Calculated properties

According to vdW-DF2, Al6N5As (space group R3, rhombohedral) has a volume per atom of 13 Å3/atom.